Calculated properties

| Crystal | Symmetry | Case | Theory | Result |
|---|---|---|---|---|
| Mg2CdSe2Te(100) surface | Cmc21, orthorhombic | 6.5 Å film | HSE06 | IP 6.3 eV |
| HfSbTe(100) surface | Immm, orthorhombic | 5.8 Å film | SevenNet-0 (machine-learned potential) | γ_surf 0.9 J m-2 |
| YWO4 | C2/c | neutral W vacancy, 24-atom cell, from the pure elements | r2SCAN | E_f 5.4 eV |
| Na2CdSiSe2S2 | C2, monoclinic | - | AM05 | volume 22 Å3/atom |